Calculated properties

We ran DD-r²SCAN on the vacancy-hafnium pair (V_{N}–Hf_{Si}) in β-Si3N4 (N site with 3 Si ligands, mean bond length 1.73 Å, net spin moment 1 μB when the charge is 0 and 0 μB when it is -1) (remark: such values missed their lab check) and found that its luminescence band width at 0 K for capture of an electron by the defect with charge 0 is 0.54 eV and its free-to-bound emission linewidth at 0 K (hole capture in charge state -1) is 0.53 eV.

We ran r2SCAN on an O atom (bonded to 3 Ga; 2.67 Å from the defect) at an O vacancy (charge +2; the missing O was bonded to 3 Ga; nearest metals Ga at 2.1 Å, Ga at 2.5 Å, Ga at 2.8 Å, Ga at 3.1 Å and Ga at 3.2 Å) in amorphous In-Ga-O with In:Ga = 1:5 (remark: such values missed their lab check; a learned potential made the glass) and found that its ¹⁷O quadrupole coupling constant (C_Q) is 5.83 MHz and its EFG asymmetry parameter η is 0.08.

When the band of the symmetric C-H stretch of CH3 bonded to Si (3 modes per cell) at the reacting site after the step SiMe3(NMe2) → SiMe3* + NMe2* on bare InAs(110) surface (cell covering 1.6 square nanometres) is calculated with PBEsol (remark: not checked against measurements; the product may have lower forms; rough, from few k-points), the IIR per cell (in-plane, x + y) is 56 km/mol.

When titanium-site ruthenium (Ru_{Ti}) in antiferrodistortive SrTiO3 (charge -1, spin 1/2, about C4h symmetry, nucleus: Ru with 6 O at 1.99 to 2.03 Å, part of the defect and with the most spin) is calculated with DD-PBE0 on HSE06 geometries (remark: not checked against measurements; some of the distortion may be the host's own), the ¹⁰¹Ru quadrupole coupling constant CQ is -162 MHz.

We ran RPBE on an isolated Sb atom adsorbed at the B-type ledge of Pd(111) (triangular microfacet geometry) (remark: the same calculation in r2SCAN+rVV10 missed its lab check on barriers; the slab's magnetism may be an artefact) and found that its energy barrier for adatom hops across the upper terrace is 0.113 eV, its barrier to adatom hopping along the ascending step edge, on the lower terrace side is 0.514 eV, its step-down diffusion barrier via the hopping mechanism, relative to the upper-edge site is 0.742 eV, its ES barrier for descent by hopping, E_saddle(step) − E_saddle(terrace) is 0.750 eV, its push-out barrier for step descent, from the upper edge is 0.043 eV and its excess energy of the exchange-descent transition state over the terrace-diffusion transition state is 0.051 eV.

We ran HISS on the oxygen-nitrogen pair (O_{i}–N_{Si}) in diamond cubic Si (Fd-3m) (N↑ − N↓ equivalent to 1 μB at q = 0 and 0 μB at q = -1) (remark: this method missed its lab check) and found that its ε(0/-1) − Ev is 1.27 eV and its Ec − ε(0/-1) is 0.15 eV.

When an isolated Hf adatom on Nb(110) is calculated with RPBE (remark: the same calculation in r2SCAN+rVV10 missed its lab check on barriers), the hopping barrier along the easiest diffusion direction is 0.253 eV.

When an In atom (bonded to 6 O; 3.86 Å from the defect) at interstitial H (charge +1; as a hydroxyl; nearest metals Zn at 2.5 Å, In at 2.8 Å, In at 2.9 Å, In at 2.9 Å and In at 3.0 Å) in amorphous In-Ga-Zn-O (In:Ga:Zn = 10:1:1) is calculated with r2SCAN (remark: such values missed their lab check, which had only other elements; a learned potential made the glass), the C_Q(¹¹⁵In) is -260 MHz and the EFG asymmetry parameter η is 0.76.

We ran DD-r²SCAN on the nitrogen-cadmium pair (N_{P}–Cd_{Ga}) in cubic GaP (most stable geometry for each charge state) (remark: not checked against measurements) and found that its lowest principal value of the force dipole tensor at defect charge q = -1, Fermi level at the top of the valence band (positive when it dilates the crystal) is -8.0 eV, its median eigenvalue of Pij for q = -1 and EF = Ev (positive = lattice expansion) is -8.0 eV and its largest elastic dipole eigenvalue at charge -1, Fermi energy at the valence-band maximum (positive if the lattice expands) is -5.0 eV.

We ran r2SCAN on In interstitial near the amorphous HfO2/amorphous In3GaZn2O8 interface (depth 0.7 Å in amorphous In3GaZn2O8 measured from interface 1, 5 O bonds in the +3 charge state, 1 Hf + 3 O + 1 Zn bonds in the +1 charge state) (remark: one site in one model; one charge is only metastable; the glass itself may hold the carrier; the same calculation in HSE06 missed its lab check) and found that its ε(+3/+2) − E_VBM, a-In3GaZn2O8 is 1.87 eV and its ε(+3/+1) − E_VBM, a-In3GaZn2O8 is 1.44 eV.

When an O atom (bonded to 2 In and 2 Zn; 2.97 Å from the defect) at an O vacancy holding one H (charge +1; as H on metal; the missing O was bonded to 3 In and 1 Zn; nearest metals In at 2.1 Å, In at 2.2 Å, Zn at 2.6 Å, In at 2.7 Å and Zn at 2.9 Å) in amorphous In-Ga-Zn-O (In:Ga:Zn = 3:1:1) is calculated with r2SCAN (remark: not checked against measurements; a learned potential made the glass; without the cell's charged background, about 0.2 eV higher per unit of positive charge; with the core hole its sign may differ), the initial-state O 1s binding energy relative to the average for oxygen in the defect-free film is 0.05 eV and the initial-state O 1s core-level binding energy shift relative to the same atom in the defect-free structure is 0.14 eV.

We ran r²SCAN+rVV10 on a freestanding HfO2 membrane with (210) faces and 8 cation layers, derived from the antipolar orthorhombic Pbca polymorph (H2O adsorbed on both surfaces at 3 per 73 Å² each, indexed to lattice parameters 10.0, 5.2 and 5.0 Å) (remark: not checked against measurements; sensitive to the arrangement of H) and found that its vacuum-level difference ΔE_vac between the two sides (absolute value) is 0.01 eV and its ionisation energy change ΔIE from the bare film (bulk band-edge reference, two-face average) is 0.37 eV.

We ran HSE06 on O interstitial near the amorphous Al2O3/amorphous InGaZn4O7 interface (site in a-InGaZn4O7 at 6.4 Å from interface no. 2, coordinated by 3 In in the 0 state and by 3 In in the -2 state) (remark: one site in one model; a metastable level; the glass itself may hold the carrier; the defect moves or rebonds away from this site; its depth differs with its charge; this method missed its lab check; includes rebonding) and found that its total mass-weighted displacement, 0/-1 is 19.4 amu^½ Å.

When an O atom (bonded to 2 Ga and 1 Zn; 2.68 Å from the defect) at an O vacancy holding two H (charge +2; as one H on metal and a hydroxyl; the missing O was bonded to 2 Ga and 1 Zn; nearest metals Ga at 1.8 Å, Ga at 1.9 Å, Zn at 2.6 Å, Zn at 3.2 Å and Ga at 3.4 Å) in amorphous In-Ga-Zn-O (In:Ga:Zn = 1:3:6) is calculated with r2SCAN (remark: such values missed their lab check; a learned potential made the glass), the ¹⁷O quadrupole coupling constant (C_Q) is 5.94 MHz and the EFG asymmetry parameter η is 0.58.

When an additional rhodium atom in the amorphous GeS2 matrix (q = +1 e, Fermi level in mid-gap, arithmetic mean over the global-minimum sites of the cells) is calculated with HSE06 on r²SCAN geometries (remark: not checked against measurements; a learned potential made the glass; the guest binds to a flaw of the glass in some cells; the glass settled further in some cells), the formation energy with μ_Rh set to the energy of an isolated Rh atom is -4.64 eV.

We ran ωB97M-V/SMD//B3LYP-D4 on the aqueous cleavage of the In-O bond of InF2(H2O)-OIn(OH)2(H2O) (a cluster model of In2O3) by H2O2 (keeping its O-O bond) (3 further explicit waters, etchant at 1 mol/L, a path on which the metal first binds the new group) (remark: this method missed its lab check; a structure keeps a stray imaginary mode; includes the metal's uptake of water; the metal may hold too few waters; forms with a further bridge, which can be much lower, were left out) and found that its ΔEel of the In–O bond-breaking transition state TS3 vs. separated reactants is -88.2 kJ/mol.